First-principles data

crystal; case; theory; remark; result
α-cristobalite SiO2(101) surface with 4.9 single silanols/nm²; "etch step (*O)SnF3 + H2O(g) → *OH + SnF3(OH)(g) (H2O breaking the last Sn-O back bond; once the site has reacted with 2 HF; Sn in place of the reacting Si atom; the site also has a dative bond to *OH), computational cell spanning 1.63 nm² in the surface plane"; r²SCAN+rVV10; "not checked against measurements; other bonds change too"; "reaction energy (from the separated reactants to the separated products) 1.47 eV; reaction energy (from the separated reactants to the adsorbed products, before desorption) -0.34 eV"
reaction Al(hfac)(CH3)* → Al(CH3)* + hfac* on Al/Cu-terminated θ-CuAl2(101); hfac: hexafluoroacetylacetonate; optB88-vdW//rev-vdW-DF2; "this method puts whole depositions too far uphill; the surface itself rearranges"; reaction energy (each species adsorbed separately) 1.09 eV
surface decomposition of SiH2Br* to SiHBr* + H* on the Si termination of Mo5Si3(110); -; r²SCAN+rVV10//rev-vdW-DF2; not checked against measurements; reaction energy (each species adsorbed separately) -0.08 eV
the reaction Al(N(CH3)2)Cl2* → Al(N(CH3)2)Cl* + Cl* on Al/Cu-terminated η2-CuAl(001) (axes b < c < a); -; optB88-vdW//rev-vdW-DF2; this method puts whole depositions too far uphill; reaction energy (each species adsorbed separately) -0.01 eV
reaction Ti(CH3)Cp2* → Ti(CH3)(Cp)* + (Cp)* on N/Ti-terminated TiN(100); -; optB88-vdW//rev-vdW-DF2; this method puts whole depositions too far uphill; reaction energy (each species adsorbed separately) -0.10 eV
SiH4* + F* → SiH3* + HF* on Mo(321) (10.8 F/nm² precoverage); 1.11 nm² of surface per periodic cell; RPBE//rev-vdW-DF2; "not checked against measurements; the layer rearranges into a higher form than its reference, and a lower one may exist; an adsorbed state may be short-lived; it may split as it lands"; reaction energy (each species adsorbed separately) 0.12 eV
MoF5* → MoF4* + F* on the Mo/Si-terminated (110) surface of tetragonal MoSi2; -; RPBE//rev-vdW-DF2; this method puts whole depositions too far uphill; reaction energy (each species adsorbed separately) -0.63 eV
GaF3(01-12) at its fivefold site; ligand transfer F* + SiCl2(CH3)2 → Cl* + SiFCl(CH3)2, which hands Cl to a top Ga atom (originally bonded to 5 F), 2.01 nm² cell; r²SCAN+rVV10; "not checked against measurements; the ligand ends on another atom"; reaction energy (from the most strongly bound state found to the separated products) 1.38 eV
H/Si(001)-(2×1), H-covered everywhere but the reaction site; "reaction PHC(CH3)3* → PH2* + CH2C(CH3)2(g) (β-hydride elimination; the group's β H atom goes to the P atom that bore the alkyl) at the two atoms of one dimer (Si-PHC(CH3)3 and Si-H), cell cross-section 2.36 nm² parallel to the surface"; HSE06-D3(BJ)//r²SCAN+rVV10; not checked against measurements; "reaction energy (to the separated products) 1.26 eV; reaction energy (to the adsorbed products, before desorption) 0.91 eV; desorption energy of the gaseous product 0.35 eV"
bare monoclinic HfO2(-111); "reaction WF5* → WF4* + F* (further dissociation; following WF6 → WF5* + F*; the grafted W is bonded to two O of the surface), 1.31 nm² cell"; rev-vdW-DF2//r²SCAN+rVV10; not checked against measurements; "reaction energy -0.78 eV; reaction energy (to the product, at the best site found) -1.70 eV"
reaction Si(CH3)(OC(CH3)(CHC(CH3)(O)))* → acac* + SiCH3* on Pt(111); acac: acetylacetonate; rev-vdW-DF2; not checked against measurements; reaction energy (each species adsorbed separately) 0.63 eV
surface decomposition of CH3CH(CH3)NCHCH3* to CH3CH(CH3)NCCH3* + H* on the Al termination of NiAl(100); -; optB88-vdW//rev-vdW-DF2; not checked against measurements; reaction energy (each species adsorbed separately) -0.19 eV
GaAs (110) slab with every top Ga bonded to one OH and every top As to one H; "etch step *Ga + *AsH2 + HBr(g) → *Ga-Br + AsH3(g) (HBr turning AsH2 into AsH3; once the site has reacted with 1 HBr), simulation cell with a 1.35 nm² cross-section parallel to the surface"; rev-vdW-DF2//r²SCAN+rVV10; "not checked against measurements; the surface is metastable, as it has a lower form"; reaction energy (from the separated reactants to the separated products) -0.40 eV
the reaction cyclo[CH(CH3)CH2CH2CH2CH2]* → cyclo[C(CH3)CH2CH2CH2CH2]* + H* on Al-terminated D023-ZrAl3(110); -; r²SCAN+rVV10//rev-vdW-DF2; not checked against measurements; reaction energy (each species adsorbed separately) 0.26 eV
hydrogen-covered InN(0001); reaction SiH2(g) + H* → SiH3* (insertion in a surface bond) at a surface In atom, H coverage of 3/4 monolayer, surface supercell of 1.30 nm²; RPBE//r²SCAN+rVV10; "not checked against measurements; a structure isn't fully relaxed; the path's product lies well above the lowest"; reaction energy (from the separated reactants to the product) -1.49 eV
reaction Ti(N(CH3)2)2Cl2* + SiCl3* → Ti(N(CH3)2)2Cl* + SiCl4* on Si-terminated C49-TiSi2(021) (axes a < c < b); -; RPBE//rev-vdW-DF2; this method puts whole depositions too far uphill; reaction energy (each species adsorbed separately) 0.28 eV